crystal; method; theoretical band gap [eV]
alpha-beryllium sulphate; DFT-HSE06; 9.1